Calculated properties

formula	symmetry	system	theory	result
rhombohedral lutetium zinc iron oxide LuZnFeO4 (11-20)	R3m, No. 160	-	r2SCAN+U	ionization potential 5.23 eV
tetragonal thallium cadmium tin telluride Tl2CdSnTe4	I-42m, No. 121	-	hybrid DFT (HSE06)	calculated electronic band gap 0.78 eV
Ag2CdSiSe3S	Cm	(001) surface	r2SCAN+rVV10	electron affinity (semilocal DFT) 4.10 eV; ionisation potential from a semi-local functional 5.07 eV
cubic lanthanum palladium oxide La2Pd2O7	Fd-3m, No. 227	-	r2SCAN+rVV10	cell volume per atom 13.1 Å3/atom
monoclinic scandium vanadium telluride Sc2VTe4	Cm, No. 8	-	DFT (r2SCAN)	cell volume per atom 27.9 Å3/atom
cubic scandium rhodium phosphide Sc2Rh6P	Fm-3m, No. 225	O_i defect	DFT (r2SCAN)	O binding energy (one added atom) 1.11 eV; volume change on inserting one O atom 6.8 Å3; net cell magnetic moment change ΔM for one added O atom 0.00 μB
tetragonal Ba16Hf3ZrTi12O48	I4mm, No. 107	-	HSEsol	net magnetic moment μ 0.00 μ_B/atom
orthorhombic niobium gallium silicide NbGaSi	Fdd2, No. 43	-	DFT (r2SCAN)	net magnetic moment μ 0.00 μ_B/atom
luzonite Ga3AlAs4	-	-	r2SCAN+rVV10	formation enthalpy -0.47 eV per atom
triclinic HoBi7Zn16V8O48	P1, No. 1	-	DFT (r2SCAN)	ρ 6.20 g/cc; energy relative to competing phases 17 meV atom⁻¹
tetragonal strontium magnesium nitride Sr2MgN2	I4/mmm, No. 139	V_N^{0} defect, N-rich limit	DFT (r2SCAN)	defect formation enthalpy ΔH_f 0.90 eV
SrRh6Sb4	P-6m2	neutral Sb vacancy	DFT (r2SCAN)	ΔM_tot per vacancy 0.00 μB
HgCd2Te3	Cc	-	HSE06+D3	calculated E_g (direct) 1.13 eV; calculated E_g^SOC 0.82 eV; ρ 6.68 g/cc; energy relative to competing phases 4 meV atom⁻¹
monoclinic MgSb4Se7	C2/m, No. 12	-	a fit to the RPA's screening (on r2SCAN's bands)	inverse screening length μ 1.17 Å⁻¹
MnPdGe	P-62m	-	DFT (r2SCAN)	elongation of the equilibrium morphology 1; flatness of the crystal's equilibrium form 1.16; average surface energy of the equilibrium crystal shape 1.09 J m⁻²; formation energy of a 5 nm nanoparticle -0.267 eV per atom; particle sphericity from the Wulff construction 0.93
cubic calcium cerium rhenium hydride CaCeReH6	F-43m, No. 216	-	hybrid DFT (HSE06)	calculated electronic band gap 2.65 eV